Simulation summary

Calculations on La-doped layered hexagonal Zn0.67Mg0.33O with charge-compensating cation vacancies (La on 12.5%, vacancies on 6.25% of cation sites), layers held flat (stress-free, Zn23Mg16La6O48 SQS supercell, one configuration) with HSE06 on r2SCAN+rVV10 geometries (remark: not checked against measurements) yield a highest occupied level relative to that of the wurtzite phase, aligned at the anions of 0.07 eV and a conduction band minimum relative to that of the wurtzite phase, anion-aligned of 0.01 eV. Calculations on B1-phase GaN with Li occupying 8.33% and Si occupying 16.7% of cation sites (stress-free, Ga36Si8Li4N48 SQS supercell, one configuration) with HSE06 on r2SCAN+rVV10 geometries (remark: not checked against measurements) yield a highest occupied level relative to that of the wurtzite phase, aligned at the anions of -0.83 eV and a conduction band minimum relative to that of the wurtzite phase, anion-aligned of -0.85 eV. With HSE06 on r2SCAN+rVV10 geometries, we obtain for rock salt GaN with Mg on 8.33% of the cation sites and Sn on 8.33% of the cation sites (stress-free, one quasi-random Ga40Mg4Sn4N48 cell) (remark: not checked against measurements) a highest occupied level relative to that of the wurtzite phase, aligned at the anions of 0.00 eV and a conduction band minimum relative to that of the wurtzite phase, anion-aligned of -0.30 eV. With HSE06 on r2SCAN+rVV10 geometries, we obtain for AlN in the flat-layer P6_3/mmc-type hexagonal structure (planarity imposed), with Be on 8.33% and Ge on 8.33% of cation sites (stress-free, Al40Be4Ge4N48 SQS supercell, one configuration) (remark: not checked against measurements) a highest occupied level relative to that of the wurtzite phase, aligned at the anions of 1.07 eV and a conduction band minimum relative to that of the wurtzite phase, anion-aligned of 0.10 eV. Calculations on zinc blende Zn0.67Mg0.33O:Se with Se on 8.33% of anion sites (stress-free, Zn32Mg16O44Se4 SQS supercell, one configuration) with HSE06 on r2SCAN+rVV10 geometries (remark: not checked against measurements) yield a highest occupied level relative to that of the wurtzite phase, aligned at the anions of 0.68 eV and a conduction band minimum relative to that of the wurtzite phase, anion-aligned of -0.14 eV. With HSE06 on r2SCAN+rVV10 geometries, we obtain for layered hexagonal (held flat) AlN with B on 16.7% of the cation sites and Lu on 16.7% of the cation sites (stress-free, one quasi-random Al32B8Lu8N48 cell) (remark: not checked against measurements) a highest occupied level relative to that of the wurtzite phase, aligned at the anions of 0.16 eV and a conduction band minimum relative to that of the wurtzite phase, anion-aligned of -0.35 eV. With HSE06 on r2SCAN+rVV10 geometries, we obtain for zinc blende BeO doped with 41.7% Mg on the cation sites (stress-free, Be28Mg20O48 SQS supercell, one configuration) (remark: not checked against measurements) a highest occupied level relative to that of the wurtzite phase, aligned at the anions of -0.22 eV and a conduction band minimum relative to that of the wurtzite phase, anion-aligned of -0.14 eV. With HSE06 on r2SCAN+rVV10 geometries, we obtain for zinc blende GaN with Mg on 25% of the cation sites and Mo on 8.33% of the cation sites (stress-free, one quasi-random Ga32Mg12Mo4N48 cell) (remark: not checked against measurements) a highest occupied level relative to that of the wurtzite phase, aligned at the anions of -0.40 eV and a conduction band minimum relative to that of the wurtzite phase, anion-aligned of 0.16 eV.